1. α-quartz SiO2 in P3221, Al on Si's site next to Al on Si's site, charge -1, spin 1/2, about C1 symmetry, nucleus: O with 1 Si at 1.58 Å and 1 Al at 1.70 Å, 2.73 Å from the atom with the most spin: PBEsol on HSE06 geometries ¹⁷O Fermi contact term -1.38 MHz, anisotropic ¹⁷O hyperfine coupling constant b (A∥ = a + 2b) -15.3 MHz, e²qQ/h for ¹⁷O -3.00 MHz, spin-up minus spin-down electron count in the atom's Voronoi cell 0.096 electrons
2. monoclinic HfO2 in P21/c, Mo on Hf's site, charge 0, spin 1, about C1 symmetry, nucleus: O with 1 Mo at 2.13 Å and 3 Hf at 2.14 to 2.25 Å, 2.13 Å from the atom with the most spin: DD-PBE0 on HSE06 geometries ¹⁷O Fermi contact term -0.25 MHz, anisotropic ¹⁷O hyperfine coupling constant b (A∥ = a + 2b) -2.39 MHz, e²qQ/h for ¹⁷O -2.05 MHz, spin-up minus spin-down electron count in the atom's Voronoi cell 0.044 electrons